TiZnAl [P-6m2] (at the lattice parameters of TiZnGa) was studied in PBEsol, where its lowest zone-centre optic mode frequency (negative when imaginary) equals 102.7 cm^-1, its phonon-induced electrical resistivity parallel to the basal plane at 300 K equals 49.76 μΩ cm, its e-ph resistivity at 300 K (I ∥ c) equals 14.22 μΩ cm, its electron-phonon coupling constant λ equals 0.237 and its electronic mean free path ℓ at 300 K equals 7.779 nm.